Q: What does PBEsol give for an As_S center (site 5 of 5) in ordered Mg0.125Zn0.875S0.625Se0.375 in P3m1 (1 in 15)?
A: The substitution energy is 2.69 eV.